- Si4O5N2-on-silicon system with (001) substrate orientation, added F atom (bonded to 1 Si at 1.70 Å; 0.9 Å into the Si from the interface) at a regular Si-Si bond with added F (charge -1; 1.0 Å into the Si from the interface) in a stack: HSE06 (remark: one small model of the interface; atoms move off their sites; a bond of the stack has broken) fluorine partial atomic charge (IAO scheme, ground state) -0.61 e